crystal & space group & functional & average first-shell bond length around the Au site [angstrom] \\
\hline
Au6STeCl2 & C2, monoclinic & GGA-PBE & 2.796 \\